L21 Ru2FeSi
functional: r2SCAN meta-GGA
average volume per atom: 12.7 Å^3/atom

LaRhGe (space group Pnma)
functional: r2SCAN meta-GGA
average volume per atom: 20.7 Å^3/atom